Simulation summary

SmSF (P4/nmm, no. 129), at 8 GPa
functional: mTASK
net moment: 1.7 μB per atom

ZrCrGaC (P3m1, no. 156)
functional: PBEsol
net moment: 0.3 μB per atom